First-principles data

reaction of SiH(CH3)3 with SiH4 to form CH3SiH(CH3)SiH3 and CH4 in the gas phase / ωB97M-V//ωB97X-D3(BJ) (remark: not checked against measurements) / singlet TS enthalpy relative to isolated reactants (T = 298 K) 320.2 kJ/mol
the gas-phase reaction ZnMe(NEt2) → ZnMe(NHEt) + C2H4 / CCSD(T)//PBE0-D3(BJ) (remark: not checked against measurements) / ΔH‡_298K for a single step 265.2 kJ/mol